| compound | space group | method | result |
|---|---|---|---|
| CrSrTeO6 | No. 5 | r2SCAN+U | ρ_calc 4.93 g cm⁻³; decomposition energy (negative if stable) 13 meV atom⁻¹ |
| InMg2AgSe4 | No. 31 | r2SCAN | ρ_calc 4.48 g cm⁻³; decomposition energy (negative if stable) 7 meV atom⁻¹; cohesion energy 3.35 eV/atom |
| Ga2Co5Sm2 | No. 166 | r2SCAN | ρ_calc 8.82 g cm⁻³; decomposition energy (negative if stable) 105 meV atom⁻¹; total density of states (TDOS) at E_F 0.56 per eV per atom |
| PtSi2 | No. 58 | r2SCAN | ρ_calc 8.70 g cm⁻³; decomposition energy (negative if stable) 42 meV atom⁻¹; cohesion energy 5.42 eV/atom; total density of states (TDOS) at E_F 0.33 per eV per atom |
| Hf2AgCd | P4mm | r2SCAN | ρ_calc 11.73 g cm⁻³; decomposition energy (negative if stable) -13 meV atom⁻¹; total density of states (TDOS) at E_F 0.28 per eV per atom |
| Ni3Si4 | No. 62 | r2SCAN | ρ_calc 5.52 g cm⁻³; decomposition energy (negative if stable) 110 meV atom⁻¹; cohesion energy 4.97 eV/atom; total density of states (TDOS) at E_F 0.30 per eV per atom |
| IrU2 | No. 12 | r2SCAN | ρ_calc 18.77 g cm⁻³; decomposition energy (negative if stable) 108 meV atom⁻¹; cohesion energy 6.39 eV/atom; total density of states (TDOS) at E_F 1.37 per eV per atom |
| ordered ZnTe0.75Se0.25 | No. 121 | r2SCAN+rVV10 | ρ_calc 5.63 g cm⁻³; decomposition energy (negative if stable) 12 meV atom⁻¹; cohesion energy 2.70 eV/atom |
| IrSc7La8O24 | No. 2 | HSE06 | ρ_calc 6.33 g cm⁻³; decomposition energy (negative if stable) -1 meV atom⁻¹ |
| Zr5Si3N | No. 193 | r2SCAN | ρ_calc 6.04 g cm⁻³; decomposition energy (negative if stable) 0 meV atom⁻¹; cohesion energy 6.42 eV/atom; total density of states (TDOS) at E_F 0.36 per eV per atom |
| Ga3Ir2La | No. 191 | r2SCAN | ρ_calc 11.22 g cm⁻³; decomposition energy (negative if stable) 149 meV atom⁻¹; cohesion energy 5.08 eV/atom; total density of states (TDOS) at E_F 0.62 per eV per atom |
| SnAg2Te2Se | No. 36 | r2SCAN+rVV10 | ρ_calc 5.97 g cm⁻³; decomposition energy (negative if stable) 58 meV atom⁻¹; cohesion energy 3.07 eV/atom |
| CaSb2Te4 | No. 160 | r2SCAN | ρ_calc 5.74 g cm⁻³; cohesion energy 2.83 eV/atom |
| Zn2Cd2Te3Se | No. 35 | r2SCAN | ρ_calc 5.62 g cm⁻³; decomposition energy (negative if stable) 38 meV atom⁻¹; cohesion energy 2.40 eV/atom |
| Pt4La2B | No. 11 | r2SCAN | ρ_calc 12.50 g cm⁻³; decomposition energy (negative if stable) 16 meV atom⁻¹; cohesion energy 6.31 eV/atom; total density of states (TDOS) at E_F 0.34 per eV per atom |
| Sr3Fe2O5 | Immm | r2SCAN | ρ_calc 5.22 g cm⁻³; cohesion energy 5.29 eV/atom |